Simulation summary

* cubic SnCa6O8 [Fm-3m, #225], O vacancy defect, 24e site at (0.22, 0, 0), most favorable growth conditions for the defect: r2SCAN with HSE06 band edges (remark: further charges may be stable) formation energy (EF = Eg/2) 1.75 eV